According to r²SCAN, Sc3GaN [Pm-3m] has a theoretical density of 4.35 g/cm³, an energy relative to the most stable decomposition products of -83 meV atom⁻¹, a cohesive energy Ec of 5.23 eV per atom and a DOS at the Fermi level of 0.44 per eV per atom.

At the r2SCAN+D4 level, HgHfS2 [R-3m] shows a theoretical density of 7.35 g/cm³.

According to r²SCAN, MnFe14Al [Cmmm] has a theoretical density of 7.50 g/cm³, an energy relative to the most stable decomposition products of 37 meV atom⁻¹, a cohesive energy Ec of 4.52 eV per atom and a DOS at the Fermi level of 0.69 per eV per atom.

According to r²SCAN, Sc2WC2 [P-3m1] has a theoretical density of 7.16 g/cm³, an energy relative to the most stable decomposition products of 61 meV atom⁻¹, a cohesive energy Ec of 6.76 eV per atom and a DOS at the Fermi level of 0.23 per eV per atom.

According to r²SCAN, LaHgSn2 [P4/mmm] has a theoretical density of 8.86 g/cm³, an energy relative to the most stable decomposition products of 24 meV atom⁻¹, a cohesive energy Ec of 3.28 eV per atom and a DOS at the Fermi level of 0.57 per eV per atom.

At the r²SCAN level, cubic GaMo4S8 shows a theoretical density of 5.03 g/cm³, an energy relative to the most stable decomposition products of -10 meV atom⁻¹ and a cohesive energy Ec of 4.69 eV per atom.

According to r2SCAN+rVV10, Ag2MoCl6 [R-3] has a theoretical density of 4.26 g/cm³, an energy relative to the most stable decomposition products of -6 meV atom⁻¹ and a cohesive energy Ec of 3.18 eV per atom.

According to LDA, TiS [P63/mmc] has a theoretical density of 4.77 g/cm³, an energy relative to the most stable decomposition products of 45 meV atom⁻¹ and a DOS at the Fermi level of 0.63 per eV per atom. Experimentally, it has a density of 4.46 g/cm³.

According to r²SCAN, ordered In0.5Ga1.5O3 [Cm] has a theoretical density of 5.97 g/cm³, an energy relative to the most stable decomposition products of 96 meV atom⁻¹ and a cohesive energy Ec of 4.73 eV per atom.

According to r²SCAN, Nb8V [I4/mmm] has a theoretical density of 8.30 g/cm³, an energy relative to the most stable decomposition products of 22 meV atom⁻¹ and a DOS at the Fermi level of 1.33 per eV per atom.

According to r²SCAN, AcAlO3 [Pm-3m] has a theoretical density of 8.70 g/cm³, an energy relative to the most stable decomposition products of -112 meV atom⁻¹ and a cohesive energy Ec of 6.72 eV per atom.

According to PBEsol, double perovskite Sr2CaTeO6 has a theoretical density of 5.27 g/cm³ and an energy relative to the most stable decomposition products of -32 meV atom⁻¹.

At the r²SCAN level, MgCr2Nb2S8 [Imm2] shows a theoretical density of 3.71 g/cm³, an energy relative to the most stable decomposition products of 55 meV atom⁻¹ and a cohesive energy Ec of 4.64 eV per atom.

At the r²SCAN level, Hf2TiO6 [P42/mnm] shows a theoretical density of 7.82 g/cm³, an energy relative to the most stable decomposition products of 50 meV atom⁻¹ and a cohesive energy Ec of 7.42 eV per atom.

At the r²SCAN level, Fe5Sn [P-3m1] shows a theoretical density of 8.38 g/cm³, an energy relative to the most stable decomposition products of 49 meV atom⁻¹, a cohesive energy Ec of 4.38 eV per atom and a DOS at the Fermi level of 0.56 per eV per atom.

According to OFR2, beta-CoGa has a theoretical density of 9.29 g/cm³ and a DOS at the Fermi level of 0.31 per eV per atom.

At the r²SCAN level, pyrochlore Tl2Mn2O7 shows a theoretical density of 8.61 g/cm³, an energy relative to the most stable decomposition products of -21 meV atom⁻¹ and a cohesive energy Ec of 4.22 eV per atom.

According to r2SCAN+U, CuV5O12 [C2/m] has a theoretical density of 4.37 g/cm³ and an energy relative to the most stable decomposition products of 35 meV atom⁻¹.

At the r²SCAN level, Ba2Cu3Ge5 [Ibam] shows a theoretical density of 6.73 g/cm³, an energy relative to the most stable decomposition products of 51 meV atom⁻¹, a cohesive energy Ec of 3.86 eV per atom and a DOS at the Fermi level of 0.31 per eV per atom.

According to r²SCAN, Al2BiP [I-42d] has a theoretical density of 4.78 g/cm³, an energy relative to the most stable decomposition products of 59 meV atom⁻¹ and a cohesive energy Ec of 3.53 eV per atom.

At the r2SCAN+rVV10 level, ErGeH [Cmcm] shows a theoretical density of 9.05 g/cm³, an energy relative to the most stable decomposition products of -35 meV atom⁻¹ and a DOS at the Fermi level of 0.17 per eV per atom.

At the r2SCAN+rVV10 level, ThSbTe [P4/nmm] shows a theoretical density of 8.90 g/cm³, an energy relative to the most stable decomposition products of -48 meV atom⁻¹, a cohesive energy Ec of 5.07 eV per atom and a DOS at the Fermi level of 0.41 per eV per atom.

At the r²SCAN level, LaNbSi3 [P63/mmc] shows a theoretical density of 5.37 g/cm³, an energy relative to the most stable decomposition products of 7 meV atom⁻¹, a cohesive energy Ec of 5.55 eV per atom and a DOS at the Fermi level of 0.51 per eV per atom.

According to r2SCAN+rVV10, rhombohedral Al4C3 [R-3m] has a theoretical density of 3.00 g/cm³, an energy relative to the most stable decomposition products of -228 meV atom⁻¹ and a cohesive energy Ec of 5.68 eV per atom. In experiments on it, the density is 2.99 g/cm³ (hexagonal).